DFT results

## Rb₂SnTe₄ (space group Pnma)
r2SCAN results
shear modulus of elasticity: 9 GPa
Young's modulus (Y): 21 GPa

## RbAu₃SnSi₂Te₆ (space group P3)
r2SCAN+rVV10 results
shear modulus of elasticity: 10 GPa
Young's modulus (Y): 25 GPa

## CaV₂O₆ (space group Pbcn)
r2SCAN+U results
shear modulus of elasticity: 54 GPa
Young's modulus (Y): 140 GPa

## Cs₄BaSr₃As₄O₁₂ (space group P1)
r2SCAN results
shear modulus of elasticity: 10 GPa
Young's modulus (Y): 25 GPa

## BeSiSb₂ (space group Pna2₁)
r2SCAN results
shear modulus of elasticity: 45 GPa
Young's modulus (Y): 109 GPa

## Cu6AlSi (space group Pmm2)
r2SCAN results
shear modulus of elasticity: 64 GPa
Young's modulus (Y): 169 GPa

## Cs3GaOS2 (space group P21/c)
r2SCAN results
shear modulus of elasticity: 9 GPa
Young's modulus (Y): 25 GPa

## Ba₇PbBe₄Ti₇O₂₆ (space group Cm)
r2SCAN results
shear modulus of elasticity: 58 GPa
Young's modulus (Y): 151 GPa

## Na4MoO5 (space group P21/c)
r2SCAN results
shear modulus of elasticity: 46 GPa
Young's modulus (Y): 111 GPa

## AgCuHgGeTe₄ (space group I-4)
r2SCAN+rVV10 results
shear modulus of elasticity: 17 GPa
Young's modulus (Y): 47 GPa

## V₄S₇ (space group P2₁/m)
r2SCAN results
shear modulus of elasticity: 19 GPa
Young's modulus (Y): 47 GPa

## In4Te2S (space group Pnnm)
r2SCAN+rVV10 results
shear modulus of elasticity: 18 GPa
Young's modulus (Y): 47 GPa

## Ca₃Y₂Cu₅O₁₀ (space group P4/mmm)
r2SCAN results
shear modulus of elasticity: 60 GPa
Young's modulus (Y): 158 GPa

## Mn2AlHfSiN5 (space group P21)
r2SCAN results
shear modulus of elasticity: 72 GPa
Young's modulus (Y): 189 GPa

## AgCd₂InS₄ (space group Cm)
r2SCAN+rVV10 results
shear modulus of elasticity: 14 GPa
Young's modulus (Y): 40 GPa

## WTc4Si3 (space group I4/mcm)
r2SCAN results
shear modulus of elasticity: 115 GPa
Young's modulus (Y): 304 GPa

## RbBa₃O₂ (space group P2₁/m)
r2SCAN results
shear modulus of elasticity: 3 GPa
Young's modulus (Y): 8 GPa

## La₄Nb₄W₅O₂₇ (space group P-3c1)
r2SCAN results
shear modulus of elasticity: 91 GPa
Young's modulus (Y): 234 GPa

## TaNbMn2Co4 (space group P4/mmm)
r2SCAN results
shear modulus of elasticity: 98 GPa
Young's modulus (Y): 251 GPa

## HgGe₅Si₂As₂ (space group I-4m2)
r2SCAN results
shear modulus of elasticity: 42 GPa
Young's modulus (Y): 104 GPa

## HfW₂N₄ (space group Pmc2₁)
r2SCAN results
shear modulus of elasticity: 96 GPa
Young's modulus (Y): 258 GPa

## Bi₂GaO₅ (space group C2/c)
r2SCAN results
shear modulus of elasticity: 34 GPa
Young's modulus (Y): 91 GPa

## Hf₄C₃N (space group R-3m)
r2SCAN results
shear modulus of elasticity: 201 GPa
Young's modulus (Y): 476 GPa

## Mn₄Fe₃ (space group P6/mmm)
r2SCAN results
shear modulus of elasticity: 78 GPa
Young's modulus (Y): 185 GPa